DFT results

crystal & space group & system & method & ΔE$_{sub}$ [eV] \\
\hline
C & R$\bar{3}$m & Ga$_{C}$, (111)-oriented, in-plane biaxial strain of +0.5%, 1 of 32 sites doped & SevenNet-0 (machine-learned potential) & 4.97 \\